Crystal	Space group	System	Functional	Remark	Result
rhombohedral Ni3CuAuZr	R3m, No. 160	-	PBEsol+DMFT	-	largest lasting moment of a d shell in the paramagnet 0.075 μB; largest instantaneous moment of a d shell 1.001 μB; mass enhancement of the quasiparticles 1.357
tetragonal Cr5Mo4(1 1 0)	I4/mmm, No. 139	d_slab = 12.6 Å	DFT (PBEsol)	-	surface energy 3.0 J/m2
tetragonal Nb5Ta4Hf(1 0 1)	P4/mmm, No. 123	d_slab = 9.7 Å	HISS	-	work function 3.7 eV
trigonal InAuSb(11-20)	P3m1, No. 156	d_slab = 8.1 Å	hybrid DFT (HSE06)	-	density of states within about 0.2 eV of the Fermi level 0.419 states/eV per atom
Ni6Zn2Ge	P-62m	(10-10) surface, 11.7 Å film	vdW-DF2	-	calculated band gap 0.0 eV
PdMnTe4	-	thin (010)-oriented layer, ~8 Å slab cut parallel to {11-20} of the hexagonal parent structure, with Ni occupying the outermost Mn sites	hybrid DFT (HSE06)	doubtful	work function 4.9 eV
tetragonal ordered Hf1.5Zr0.5Pd(1 1 0)	P4mm, No. 99	d_slab = 9.3 Å	DFT (PBEsol)	-	density of states within about 0.2 eV of the Fermi level 0.946 states/eV per atom
hexagonal AlCrTaC(10-10)	P63mc, No. 186	d_slab = 7.7 Å	DFT (PBEsol)	-	work function 4.2 eV